Relaxed structures from a DFT study of an N vacancy near the interface of Si3N4 on the polar faces of Al0.25Ga0.75N

They can include metastable forms and reference structures, such as a clean host or a free molecule. Learned potentials proposed many of the starting structures, and made any amorphous part.

A periodic cell (Al20Ga55H21N145Si50, net moment 1 μB), relaxed in r2SCAN:
291
Lattice="11.4786 0 0 -0.4415 11.4701 0 -0.3003 -0.2072 23.7841" pbc="T T T"
H 7.284 10.289 0.022
N 10.2 1.185 0.47
N 0.046 6.616 0.54
N 9.167 4.396 0.67
N 6.989 1.97 0.776
N 3.834 2.708 0.832
N 0.757 3.506 0.829
N 6.092 5.022 0.768
N 2.129 8.884 0.845
N 10.567 9.654 0.839
N 4.305 11.07 0.775
N 1.64 0.403 0.935
N 8.329 7.366 0.941
N 5.256 8.033 0.916
N 3.102 5.801 0.955
N 7.473 10.409 1.006
Ga 8.741 2.484 1.233
Al 0.408 1.664 1.345
Al 9.256 10.95 1.315
Ga 6.54 0.266 1.417
Ga 3.361 0.885 1.433
Ga 5.691 3.182 1.393
Ga 10.95 4.855 1.378
Ga 7.84 5.568 1.445
Ga 1.784 7.036 1.387
Ga 10.169 7.828 1.385
Al 0.843 10.176 1.412
Ga 2.58 4.089 1.453
Al 4.766 6.263 1.454
Ga 3.908 9.32 1.493
Ga 7.001 8.619 1.555
N 8.786 2.494 3.243
N 9.234 10.918 3.232
N 0.362 1.733 3.262
N 10.954 4.792 3.272
N 10.149 7.793 3.348
N 0.866 10.069 3.322
N 6.53 0.195 3.367
N 3.494 0.949 3.38
N 5.665 3.317 3.353
N 2.578 4.049 3.403
N 7.827 5.543 3.369
N 4.824 6.323 3.378
N 1.732 7.1 3.385
N 3.903 9.312 3.42
N 6.964 8.599 3.463
Ga 1.688 0.434 3.916
Ga 10.1 1.227 3.934
Ga 6.996 2.003 3.924
Ga 0.805 3.499 3.945
Ga 9.197 4.269 3.923
Al 3.038 5.825 3.924
Ga 10.557 9.626 3.942
Ga 3.906 2.749 3.982
Al 6.091 5.054 3.973
Ga 8.362 7.333 3.998
Al 5.225 8.072 4.016
Al 2.137 8.847 3.985
Ga 7.462 10.426 3.97
Ga 4.347 11.137 4.028
Ga -0.001 6.497 4.125
N 1.702 0.461 5.89
N 10.095 1.238 5.888
N 6.987 1.963 5.898
N 3.9 2.759 5.926
N 0.788 3.518 5.907
N 9.246 4.308 5.879
N 6.109 5.053 5.86
N 2.979 5.859 5.857
N 8.38 7.372 5.934
N 5.201 8.134 5.896
N 2.168 8.869 5.889
N 10.534 9.691 5.887
N 7.421 10.462 5.922
N 4.371 11.136 5.982
Al 6.548 0.219 6.53
Ga 8.759 2.502 6.506
Ga 5.673 3.267 6.531
Ga 2.57 4.053 6.517
Al 10.982 4.761 6.455
Ga 7.881 5.579 6.497
Ga 4.776 6.329 6.52
Al 1.734 7.144 6.498
Ga 6.997 8.647 6.508
Al 3.905 9.376 6.522
Ga 9.204 10.93 6.546
Ga 3.457 0.971 6.56
Ga 0.386 1.722 6.557
Ga 10.208 7.886 6.579
Ga 0.826 10.155 6.555
N 6.535 0.228 8.434
N 8.758 2.522 8.447
N 10.997 4.828 8.355
N 7.823 5.57 8.431
N 1.718 7.103 8.373
N 3.915 9.338 8.411
N 3.422 1.012 8.523
N 0.415 1.715 8.528
N 5.63 3.295 8.489
N 2.612 4.016 8.476
N 4.824 6.325 8.477
N 10.079 7.957 8.537
N 6.936 8.64 8.451
N 0.842 10.208 8.528
N 9.206 10.938 8.498
Ga 9.201 4.334 9.011
Al 6.106 5.042 9.05
Ga -0.058 6.636 9.015
Ga 8.3 7.377 9.027
Al 5.216 8.102 9.031
Ga 10.083 1.254 9.111
Ga 6.981 2.011 9.09
Al 3.899 2.766 9.1
Ga 0.84 3.537 9.114
Ga 3.019 5.82 9.088
Ga 2.147 8.876 9.116
Ga 7.426 10.421 9.088
Ga 4.308 11.145 9.065
Al 1.719 0.469 9.171
Ga 10.552 9.727 9.214
N 9.199 4.325 10.936
N 6.126 5.009 10.943
N -0.019 6.651 10.941
N 8.332 7.388 10.935
N 5.205 8.097 10.917
N 3.901 2.775 11
N 2.962 5.852 11.033
N 7.429 10.421 11.049
N 4.26 11.059 11.005
N 1.687 0.467 11.096
N 10.066 1.308 11.054
N 7.038 1.991 11.06
N 0.814 3.511 11.114
N 2.175 8.816 11.08
N 10.556 9.774 11.229
Ga 10.966 4.88 11.524
Ga 6.463 0.177 11.589
Al 0.35 1.722 11.647
Al 8.786 2.592 11.573
Ga 5.668 3.238 11.63
Ga 7.858 5.627 11.582
Ga 4.781 6.282 11.556
Ga 10.093 7.912 11.598
Ga 6.977 8.607 11.569
Al 3.924 9.277 11.609
Ga 3.475 0.98 11.711
Al 1.665 7.079 11.674
Ga 2.601 4.068 11.778
Ga 9.127 11.04 11.767
Ga 0.941 10.13 11.877
H 0.232 1.534 13.225
H 3.727 1.135 13.289
N 6.09 0.013 13.42
N 8.938 2.953 13.381
N 10.79 5.206 13.45
N 8.069 5.774 13.498
N 5.001 6.117 13.453
N 1.39 7.157 13.546
N 9.988 7.821 13.493
N 6.974 8.289 13.454
N 4.053 8.7 13.557
N 5.572 3.149 13.723
N 2.948 4.28 13.653
N 9.018 0.004 13.803
N 1.573 9.837 13.817
H 6.544 3.4 13.941
H -0.02 4.539 13.87
Si 9.144 4.572 13.934
Si 8.391 7.42 14.005
Si 5.484 7.624 14.045
H 4.256 9.633 13.954
Si -0.218 6.847 14.115
Si 4.551 4.661 14.209
H 0.439 2.656 14.29
Si 2.379 8.348 14.317
Si 5.597 1.348 14.445
H 9.317 10.979 14.355
Si 6.952 11.189 14.485
Si 8.833 1.729 14.563
N 0.547 3.394 15
N 7.254 1.392 15.143
Si 2.168 3.902 15.117
Si 0.89 10.607 15.111
N 1.518 0.809 15.375
N 10.664 10.65 15.532
N 9.199 4.324 15.602
N 3.366 2.74 15.704
N 8.461 7.86 15.713
N 4.653 0.466 15.768
N 10.09 1.84 15.765
N 5.683 7.658 15.756
N 6.584 10.181 15.787
N 4.705 4.838 15.942
N -0.387 6.795 15.868
Si 10.613 3.461 16.026
N 2.802 8.048 16.006
Si -0.108 0.81 16.135
Si 3.018 1.18 16.14
H 9.037 5.116 16.21
N 1.946 5.256 16.245
Si 7.031 8.592 16.295
Si 9.801 7.586 16.749
Si 4.365 7.93 16.749
Si 4.535 3.346 16.836
N 1.278 10.025 16.751
Si 5.263 10.866 16.778
H 6.422 2.069 16.924
Si 0.496 5.753 17.004
Si 3.439 5.396 17.052
Si -0.373 10.2 17.152
N 4.239 9.578 17.386
N 11.07 4.21 17.468
Si 2.503 9.166 17.452
N 5.694 2.368 17.579
H 6.807 6.047 17.691
N 2.592 1.353 17.788
N 10.295 8.917 17.795
N -0.152 0.318 17.86
N 9.395 6.434 17.941
N 6.851 0.122 18.031
N 4.05 6.702 17.952
N 7.079 8.768 18.008
N 3.489 4.005 18.052
H 2.036 0.615 18.194
N 0.602 6.746 18.442
H 8.741 2.137 18.503
Si 7.924 5.992 18.648
Si 7.368 10.36 18.736
Si 2.667 2.733 18.791
Si 10.058 3.885 18.906
Si 5.913 1.278 19.009
N 9.638 2.205 18.98
N 8.35 4.427 19.193
Si 10.563 6.51 19.226
N 2.104 8.847 19.189
Si 10.357 0.684 19.277
N 8.975 10.67 19.362
Si 10.107 9.294 19.499
Si 6.499 8.124 19.572
Si 4.27 6.277 19.674
N 4.977 -0.063 19.81
N 1.29 3.025 19.818
Si 1.601 7.266 19.795
N 10.924 4.976 19.932
N 3.804 2.304 19.982
N 5.42 4.904 20.017
N 2.561 5.858 20.128
N 7.496 6.861 20.102
N 4.89 7.923 20.124
N 6.395 2.478 20.229
N 9.897 7.769 20.173
N 6.638 9.752 20.174
Si 7.105 4.046 20.291
N 2.14 0.316 20.361
Si 1.715 10.061 20.435
Si 1.12 4.651 20.467
N -0.03 9.886 20.453
Si 4.89 3.371 20.612
Si 3.772 0.741 20.65
Si 4.779 9.735 20.657
Si 1.125 1.593 20.904
N 10.985 0.932 20.995
H -0.39 10.699 20.969
Si 8.692 7.371 21.326
N 0.703 7.366 21.417
H 0.161 8.23 21.377
N 3.135 9.874 21.529
Si 7.258 10.091 21.774
N 8.364 0.28 22.012
N 7.344 4.321 22.03
N 0.773 4.824 22.182
N 9.545 6.025 22.217
N 8.204 8.744 22.18
H 7.561 0.826 22.348
N 4.071 0.938 22.33
N 4.506 3.646 22.269
N 5.528 10.144 22.262
Si 9.806 1.25 22.372
N 1.669 2.291 22.388
N 10.107 3.03 22.376
H 5.469 6.14 22.396
Si -0.164 6.238 22.503
Si 8.954 4.399 22.684
Si 5.764 4.749 22.797
Si 4.047 10.822 22.81
Si 3.422 2.408 22.895
Si 0.372 3.342 22.891
H 1.901 8.649 23.607
H 10.202 9.399 23.6
H 7.994 7.329 23.714
H 4.992 7.885 23.679

A periodic cell (Al20Ga55H21N145Si50, net moment 1 μB), relaxed in r2SCAN:
291
Lattice="11.4786 0 0 -0.4415 11.4701 0 -0.3003 -0.2072 23.7841" pbc="T T T"
H 7.319 10.317 0.02
N 10.208 1.197 0.479
N 0.06 6.632 0.536
N 9.19 4.41 0.683
N 7.004 1.982 0.78
N 3.843 2.714 0.833
N 0.759 3.526 0.841
N 6.108 5.026 0.764
N 2.144 8.911 0.817
N 10.575 9.668 0.835
N 4.317 11.085 0.773
N 1.644 0.42 0.947
N 3.127 5.798 0.92
N 8.337 7.373 0.936
N 5.265 8.044 0.901
N 7.487 10.424 1.009
Ga 8.756 2.498 1.241
Ga 1.821 7.054 1.336
Al 9.269 10.962 1.326
Ga 6.552 0.277 1.417
Ga 3.369 0.895 1.435
Al 0.414 1.683 1.357
Ga 5.7 3.189 1.393
Ga 2.59 4.099 1.448
Ga 10.968 4.886 1.407
Ga 7.851 5.574 1.445
Al 4.784 6.27 1.437
Ga 10.177 7.842 1.375
Al 0.85 10.189 1.408
Ga 7.009 8.632 1.541
Ga 3.92 9.333 1.483
N 9.247 10.924 3.244
N 0.367 1.76 3.276
N 8.803 2.511 3.252
N 10.98 4.856 3.321
N 1.799 7.129 3.313
N 10.152 7.805 3.336
N 0.868 10.078 3.32
N 6.542 0.206 3.366
N 3.498 0.955 3.382
N 5.67 3.32 3.352
N 2.584 4.059 3.397
N 7.837 5.545 3.366
N 4.847 6.329 3.359
N 6.968 8.61 3.449
N 3.919 9.33 3.408
Ga 1.689 0.445 3.915
Ga 10.108 1.234 3.943
Ga 7.006 2.013 3.925
Ga 9.215 4.288 3.938
Al 3.065 5.832 3.896
Ga 3.908 2.755 3.981
Ga 0.808 3.53 3.964
Al 6.101 5.055 3.967
Ga 8.356 7.337 3.983
Al 5.232 8.08 4.003
Al 2.157 8.864 3.965
Ga 10.563 9.621 3.951
Ga 7.468 10.431 3.969
Ga 4.357 11.149 4.026
Ga 0.076 6.591 4.102
N 3.021 5.837 5.83
N 1.682 0.461 5.891
N 10.097 1.213 5.897
N 6.982 1.957 5.899
N 3.885 2.75 5.925
N 0.752 3.581 5.927
N 9.234 4.296 5.891
N 6.103 5.036 5.854
N 8.297 7.36 5.914
N 5.183 8.133 5.885
N 2.164 8.865 5.873
N 10.532 9.59 5.903
N 7.421 10.458 5.922
N 4.367 11.133 5.98
Al 1.772 7.108 6.425
Al 6.545 0.214 6.53
Ga 8.755 2.484 6.51
Ga 5.662 3.257 6.53
Ga 2.563 4.054 6.517
Al 10.923 4.806 6.543
Ga 7.863 5.561 6.499
Ga 4.789 6.322 6.513
Ga 6.966 8.65 6.505
Al 3.894 9.373 6.515
Ga 0.812 10.138 6.549
Ga 9.216 10.888 6.547
Ga 3.446 0.962 6.558
Ga 0.376 1.745 6.559
Ga 10.109 7.76 6.579
N 1.691 7.088 8.317
N 6.526 0.217 8.434
N 10.983 4.793 8.424
N 7.811 5.558 8.435
N 3.905 9.328 8.405
N 3.414 1.002 8.521
N 0.41 1.704 8.528
N 8.748 2.508 8.452
N 5.621 3.285 8.488
N 2.603 4.007 8.476
N 4.813 6.318 8.472
N 10.072 7.941 8.535
N 6.926 8.632 8.45
N 0.834 10.195 8.52
N 9.201 10.925 8.497
Ga 9.179 4.317 9.034
Ga -0.071 6.618 9.016
Ga 8.288 7.365 9.03
Al 5.207 8.094 9.028
Ga 10.077 1.242 9.111
Ga 6.971 1.999 9.091
Al 3.89 2.757 9.099
Ga 0.838 3.517 9.136
Al 6.093 5.033 9.052
Ga 3.002 5.816 9.072
Ga 2.133 8.856 9.095
Ga 7.419 10.412 9.087
Ga 4.298 11.135 9.063
Al 1.71 0.455 9.167
Ga 10.545 9.71 9.207
N 6.114 5.002 10.944
N -0.024 6.644 10.942
N 8.323 7.38 10.937
N 5.198 8.09 10.914
N 3.892 2.766 10.998
N 9.183 4.316 10.954
N 2.95 5.846 11.022
N 7.422 10.414 11.049
N 4.252 11.05 11.004
N 1.678 0.456 11.091
N 10.059 1.3 11.055
N 7.03 1.983 11.062
N 0.809 3.497 11.133
N 2.166 8.803 11.065
N 10.549 9.764 11.225
Ga 10.958 4.87 11.524
Ga 6.454 0.169 11.59
Al 8.776 2.581 11.581
Ga 5.658 3.23 11.63
Ga 7.845 5.621 11.591
Ga 4.769 6.276 11.552
Ga 10.086 7.904 11.596
Ga 6.969 8.601 11.568
Al 3.914 9.268 11.601
Ga 3.465 0.97 11.71
Al 0.343 1.707 11.655
Al 1.657 7.072 11.672
Ga 2.595 4.061 11.779
Ga 9.121 11.031 11.765
Ga 0.933 10.119 11.869
H 0.221 1.508 13.232
H 3.705 1.124 13.286
N 6.087 0.014 13.422
N 8.934 2.947 13.387
N 4.995 6.115 13.45
N 10.784 5.203 13.451
N 8.062 5.77 13.505
N 1.386 7.153 13.544
N 9.983 7.816 13.492
N 6.97 8.286 13.453
N 4.048 8.696 13.552
N 5.569 3.144 13.724
N 2.947 4.279 13.653
N 9.015 -0.001 13.805
N 1.568 9.833 13.813
H 6.543 3.396 13.937
H -0.025 4.536 13.869
Si 9.139 4.567 13.937
H 4.25 9.632 13.945
Si 8.387 7.417 14.007
Si 5.479 7.622 14.042
Si -0.222 6.843 14.114
Si 4.549 4.66 14.209
H 0.439 2.652 14.293
Si 2.376 8.345 14.315
H 9.315 10.973 14.356
Si 5.601 1.348 14.451
Si 6.95 11.186 14.485
Si 8.833 1.724 14.568
N 0.546 3.392 15
N 7.254 1.387 15.147
Si 2.168 3.901 15.117
Si 0.89 10.606 15.107
N 1.52 0.808 15.376
N 10.664 10.65 15.532
N 9.198 4.322 15.605
N 3.366 2.741 15.705
N 8.459 7.859 15.714
N 4.653 0.467 15.77
N 10.09 1.839 15.77
N 5.682 7.657 15.754
N 6.582 10.179 15.788
N 4.704 4.839 15.941
N -0.388 6.795 15.867
Si 10.613 3.46 16.027
N 2.801 8.048 16.005
Si -0.106 0.81 16.136
Si 3.018 1.181 16.142
H 9.038 5.115 16.212
N 1.946 5.256 16.243
Si 7.03 8.59 16.295
Si 9.801 7.587 16.749
Si 4.365 7.931 16.748
N 1.279 10.024 16.748
Si 4.535 3.348 16.837
Si 5.263 10.866 16.778
H 6.423 2.072 16.925
Si 0.497 5.755 17.003
Si 3.439 5.397 17.051
Si -0.372 10.2 17.152
N 4.239 9.578 17.385
N 11.073 4.211 17.468
Si 2.503 9.167 17.452
N 5.695 2.371 17.58
H 6.81 6.047 17.693
N 2.59 1.355 17.791
N 10.295 8.918 17.794
N -0.149 0.318 17.862
N 9.397 6.436 17.942
N 6.853 0.123 18.03
N 4.05 6.704 17.951
N 7.08 8.769 18.008
N 3.49 4.008 18.052
H 2.03 0.62 18.195
N 0.605 6.749 18.441
H 8.748 2.139 18.504
Si 7.927 5.993 18.65
Si 7.371 10.362 18.735
Si 2.668 2.736 18.793
Si 10.062 3.887 18.908
Si 5.917 1.28 19.008
N 9.643 2.207 18.982
N 8.355 4.428 19.195
Si 10.567 6.514 19.226
N 2.106 8.851 19.189
Si 10.361 0.685 19.279
N 8.977 10.672 19.363
Si 10.109 9.297 19.498
Si 6.501 8.126 19.573
Si 4.273 6.279 19.674
N 4.978 -0.059 19.809
N 1.293 3.029 19.823
Si 1.605 7.269 19.794
N 10.929 4.98 19.933
N 3.807 2.309 19.983
N 5.426 4.906 20.017
N 2.564 5.861 20.129
N 7.499 6.863 20.103
N 4.893 7.925 20.125
N 6.399 2.479 20.23
N 9.9 7.772 20.173
N 6.64 9.755 20.174
Si 7.114 4.045 20.295
N 2.141 0.321 20.365
Si 1.718 10.066 20.435
Si 1.124 4.655 20.47
N -0.028 9.89 20.452
Si 3.774 0.746 20.65
Si 4.895 3.375 20.611
Si 4.782 9.739 20.657
Si 1.127 1.599 20.911
N 10.988 0.936 21
H -0.388 10.703 20.969
Si 8.695 7.374 21.326
N 0.707 7.37 21.415
H 0.165 8.235 21.374
N 3.139 9.88 21.53
Si 7.262 10.096 21.773
N 8.37 0.284 22.018
N 7.356 4.32 22.034
N 0.775 4.83 22.183
N 9.55 6.031 22.219
N 8.208 8.748 22.179
N 4.075 0.945 22.328
N 4.515 3.65 22.269
N 5.533 10.15 22.261
H 7.567 0.829 22.357
Si 9.812 1.255 22.378
N 1.671 2.299 22.397
N 10.113 3.035 22.382
H 5.482 6.142 22.393
Si -0.16 6.245 22.501
Si 8.965 4.405 22.691
Si 5.774 4.752 22.796
Si 4.054 10.832 22.809
Si 3.429 2.416 22.897
Si 0.374 3.352 22.901
H 1.919 8.706 23.579
H 10.207 9.419 23.596
H 8 7.329 23.709
H 4.998 7.899 23.665

A periodic cell (Al20Ga55H21N145Si50, net moment 1 μB), relaxed in r2SCAN:
291
Lattice="11.4786 0 0 -0.4415 11.4701 0 -0.3003 -0.2072 23.7841" pbc="T T T"
H 7.229 10.344 0.009
N 10.185 1.218 0.472
N 0.024 6.648 0.539
N 9.173 4.426 0.692
N 6.983 1.994 0.788
N 3.821 2.726 0.838
N 6.07 5.036 0.77
N 10.548 9.708 0.789
N 4.29 11.084 0.779
N 1.623 0.429 0.945
N 0.731 3.542 0.853
N 8.265 7.376 0.887
N 5.215 8.051 0.904
N 2.101 8.898 0.857
N 3.068 5.825 0.989
N 7.448 10.436 0.991
Ga 8.735 2.516 1.247
Ga 10.103 7.883 1.28
Al 9.23 10.985 1.293
Ga 6.522 0.291 1.426
Ga 3.347 0.902 1.437
Al 0.391 1.692 1.357
Ga 5.677 3.198 1.401
Ga 10.946 4.91 1.434
Ga 7.82 5.581 1.442
Ga 1.745 7.057 1.419
Al 0.822 10.2 1.407
Ga 2.564 4.101 1.466
Al 4.744 6.28 1.455
Ga 6.962 8.645 1.523
Ga 3.877 9.337 1.5
N 10.042 7.893 3.22
N 9.205 10.965 3.211
N 0.348 1.767 3.271
N 8.786 2.538 3.258
N 0.848 10.08 3.318
N 6.511 0.218 3.371
N 3.481 0.956 3.382
N 5.653 3.326 3.358
N 2.57 4.051 3.411
N 10.966 4.9 3.363
N 7.816 5.553 3.363
N 4.813 6.332 3.374
N 1.679 7.102 3.431
N 6.916 8.63 3.431
N 3.869 9.318 3.427
Ga 1.675 0.448 3.915
Ga 10.088 1.255 3.938
Ga 6.994 2.023 3.93
Al 3.026 5.824 3.923
Ga 8.302 7.361 3.946
Ga 10.521 9.674 3.898
Ga 3.898 2.752 3.992
Ga 0.798 3.53 3.97
Ga 9.206 4.308 3.962
Al 6.082 5.06 3.972
Al 5.197 8.082 4.011
Al 2.108 8.848 4.01
Ga 7.441 10.443 3.954
Ga 4.33 11.143 4.033
Ga -0.134 6.707 4.124
N 3.051 5.808 5.846
N 1.706 0.429 5.889
N 10.096 1.228 5.891
N 7.002 1.959 5.902
N 3.91 2.733 5.934
N 0.81 3.479 5.92
N 9.309 4.322 5.916
N 6.133 5.029 5.856
N 8.305 7.363 5.884
N 5.186 8.124 5.891
N 2.144 8.799 5.914
N 10.525 9.688 5.852
N 7.415 10.456 5.908
N 4.366 11.113 5.985
Ga 10.145 7.845 6.364
Al 6.546 0.21 6.525
Ga 8.777 2.505 6.515
Ga 5.68 3.252 6.535
Ga 2.585 4.03 6.529
Ga 7.897 5.558 6.49
Ga 4.811 6.308 6.516
Al 1.776 7.011 6.521
Ga 6.971 8.648 6.496
Al 3.886 9.348 6.526
Ga 0.825 10.12 6.543
Ga 9.198 10.918 6.535
Ga 3.457 0.95 6.565
Ga 0.393 1.691 6.559
Al 11.072 4.738 6.567
N 6.542 0.206 8.43
N 11.002 4.754 8.446
N 7.839 5.54 8.425
N 1.75 7.082 8.396
N 10.139 7.871 8.364
N 6.956 8.615 8.439
N 3.931 9.317 8.414
N 3.429 0.987 8.529
N 0.426 1.677 8.531
N 8.766 2.487 8.456
N 5.641 3.273 8.494
N 2.624 3.988 8.491
N 4.842 6.303 8.476
N 0.856 10.175 8.515
N 9.217 10.898 8.486
Ga 9.201 4.294 9.033
Al 6.121 5.021 9.05
Ga -0.026 6.582 9.003
Ga 8.344 7.349 8.972
Al 5.234 8.078 9.027
Ga 10.096 1.217 9.111
Ga 6.989 1.985 9.092
Al 3.912 2.74 9.108
Ga 0.862 3.487 9.149
Ga 3.041 5.791 9.1
Ga 2.165 8.849 9.115
Ga 10.567 9.659 9.147
Ga 7.433 10.397 9.079
Ga 4.318 11.123 9.065
Al 1.726 0.434 9.171
N 6.14 4.993 10.943
N -0.008 6.633 10.931
N 8.363 7.376 10.891
N 5.22 8.076 10.913
N 3.914 2.753 11.007
N 9.201 4.302 10.954
N 2.976 5.829 11.042
N 7.436 10.402 11.04
N 4.272 11.039 11.006
N 1.695 0.441 11.096
N 10.077 1.284 11.054
N 7.048 1.97 11.064
N 0.829 3.48 11.143
N 2.189 8.796 11.08
N 10.566 9.737 11.181
Ga 10.976 4.859 11.519
Ga 6.997 8.583 11.549
Ga 6.473 0.157 11.592
Al 8.794 2.568 11.581
Ga 5.681 3.222 11.633
Ga 7.874 5.618 11.571
Ga 4.795 6.263 11.558
Ga 10.109 7.889 11.592
Al 3.938 9.258 11.606
Ga 3.484 0.956 11.714
Al 0.359 1.691 11.661
Al 1.677 7.061 11.67
Ga 9.14 11.009 11.743
Ga 2.615 4.045 11.79
Ga 0.948 10.104 11.862
H 0.232 1.492 13.238
H 3.723 1.115 13.292
N 6.098 0.006 13.423
N 8.95 2.941 13.385
N 10.8 5.199 13.447
N 6.986 8.278 13.439
N 8.084 5.771 13.488
N 5.015 6.106 13.455
N 1.399 7.147 13.543
N 9.998 7.817 13.487
N 4.062 8.69 13.553
N 5.581 3.14 13.73
N 2.958 4.274 13.661
N 9.026 -0.007 13.801
N 1.573 9.827 13.813
H 6.554 3.391 13.947
H -0.009 4.534 13.867
Si 9.154 4.564 13.928
H 4.266 9.625 13.947
Si 8.401 7.415 14.001
Si 5.495 7.617 14.04
Si -0.209 6.84 14.112
Si 4.56 4.655 14.215
H 0.448 2.648 14.297
Si 2.385 8.341 14.313
Si 5.61 1.342 14.45
H 9.326 10.968 14.352
Si 6.962 11.181 14.485
Si 8.845 1.718 14.565
N 0.554 3.389 15.004
N 7.266 1.383 15.145
Si 2.175 3.899 15.123
Si 0.898 10.604 15.107
N 1.529 0.805 15.378
N 10.672 10.65 15.532
N 9.206 4.323 15.598
N 3.372 2.74 15.713
N 8.467 7.859 15.709
N 4.661 0.466 15.773
N 10.098 1.837 15.77
N 5.691 7.657 15.753
N 6.592 10.178 15.79
N 4.711 4.839 15.948
N -0.381 6.794 15.866
Si 10.618 3.459 16.027
N 2.809 8.047 16.004
Si -0.098 0.809 16.137
Si 3.025 1.179 16.147
H 9.044 5.117 16.203
N 1.951 5.255 16.247
Si 7.038 8.589 16.296
Si 9.806 7.586 16.747
Si 4.372 7.931 16.746
N 1.285 10.022 16.75
Si 4.54 3.349 16.843
Si 5.27 10.866 16.779
H 6.426 2.071 16.93
Si 0.501 5.754 17.005
Si 3.443 5.398 17.055
Si -0.366 10.2 17.152
N 4.245 9.577 17.386
N 11.073 4.212 17.469
Si 2.509 9.166 17.453
N 5.699 2.372 17.586
H 6.811 6.046 17.693
N 2.592 1.356 17.794
N 10.298 8.918 17.793
N -0.145 0.317 17.863
N 9.398 6.436 17.941
N 6.851 0.125 18.034
N 4.054 6.706 17.953
N 7.084 8.769 18.01
N 3.492 4.009 18.058
H 2.031 0.621 18.198
N 0.606 6.75 18.442
H 8.751 2.141 18.49
Si 7.927 5.995 18.65
Si 7.37 10.364 18.737
Si 2.667 2.738 18.797
Si 10.061 3.89 18.91
Si 5.916 1.283 19.014
N 9.642 2.208 18.978
N 8.354 4.432 19.203
Si 10.567 6.515 19.225
N 2.105 8.855 19.192
Si 10.36 0.688 19.278
N 8.976 10.675 19.362
Si 10.108 9.3 19.496
Si 6.499 8.13 19.575
Si 4.272 6.284 19.678
N 4.974 -0.054 19.814
N 1.294 3.033 19.829
Si 1.603 7.273 19.797
N 10.928 4.982 19.935
N 3.805 2.311 19.986
N 5.423 4.91 20.023
N 2.563 5.866 20.134
N 7.497 6.867 20.102
N 4.891 7.93 20.128
N 6.396 2.484 20.238
N 9.901 7.774 20.17
N 6.635 9.76 20.174
Si 7.108 4.052 20.302
N 2.135 0.327 20.373
Si 1.714 10.071 20.437
Si 1.122 4.66 20.475
N -0.032 9.895 20.452
Si 4.89 3.378 20.616
Si 3.769 0.75 20.656
Si 4.778 9.744 20.66
Si 1.119 1.605 20.917
N 10.98 0.945 21.001
H -0.393 10.707 20.969
Si 8.695 7.381 21.322
N 0.704 7.377 21.419
H 0.162 8.241 21.375
N 3.134 9.884 21.532
Si 7.259 10.102 21.772
N 8.361 0.293 22.013
N 7.343 4.332 22.044
N 0.772 4.838 22.19
N 9.545 6.039 22.217
N 8.208 8.757 22.17
H 7.555 0.836 22.348
N 4.064 0.95 22.336
N 4.498 3.657 22.272
N 5.526 10.157 22.264
Si 9.798 1.27 22.375
N 1.654 2.306 22.407
N 10.1 3.05 22.382
H 5.464 6.151 22.396
Si -0.165 6.252 22.505
Si 8.954 4.418 22.698
Si 5.755 4.761 22.8
Si 4.042 10.834 22.813
Si 3.413 2.422 22.901
Si 0.358 3.364 22.909
H 10.21 9.498 23.548
H 1.874 8.641 23.62
H 7.886 7.314 23.66
H 4.934 7.899 23.667
